copper gold telluride (CuAuTe3) (space group P3m1) | r²SCAN+rVV10 | volume 25.9 Å³ per atom
WMnYNaO6 (space group Pc), ion: O, by: vacancy, directions: 1 | HSE06 (on a learned potential's structures, which DFT didn't relax again where its forces were small, with any size correction from that potential's own relaxations, and in HSE06's lattice) (remark: here with no correction for the supercell's size) | migration barrier for O by vacancies along the easiest path, by HSE06 1.20 eV